Calculations on the recoil ejection of Br from the surface of initially bare Mo(110), then modified (added Br: 7.2 per nm²) (kick along the outward normal to the Br atom, which has 3 Br-Mo bonds to the surface and is outermost, 0.84 nm² cell at 0 K) with DFT-r2SCAN yield an average Br-Mo bond length to the surface before the kick of 2.72 Å, a Bader charge on the kicked Br atom before the kick of -0.49 e and a mean Bader charge ⟨q_Mo⟩ of its bonding partners before the recoil of 0.21 e.